DFT results

At the GGA-PBE level, ordered Sr0.5Ca0.5FeO3 (P4/mmm) ((100) in-plane biaxial strain of +1.5%) shows a net spin moment of 0.71 Bohr magnetons per atom.
At the GGA-PBE level, RuCo3 (P-6m2) shows a net spin moment of 1.13 Bohr magnetons per atom.
At the r2SCAN meta-GGA level, Ni3O7Sb2 (Cmc21) shows a net spin moment of 0.00 Bohr magnetons per atom.
At the DFT-LDA level, MnS (manganese(II) sulfide) (Fm-3m) (remark: not the ground state) shows a net spin moment of 2.10 Bohr magnetons per atom.
According to GGA-PBE, Fe4PdRu (Cmme) ((001) in-plane biaxial strain of +2.4%) has a net spin moment of 1.94 Bohr magnetons per atom.
According to GGA-PBE, As7La2Ni12 (P-6) has a net spin moment of 0.00 Bohr magnetons per atom.
According to GGA-PBE, Mg6Ni16As7 (Fm-3m) has a net spin moment of 0.00 Bohr magnetons per atom.
At the DFT-LDA level, half-Heusler MnPtSb shows a net spin moment of 1.33 Bohr magnetons per atom. As measured, it has a saturation moment per atom of 1.38 μB (C1b).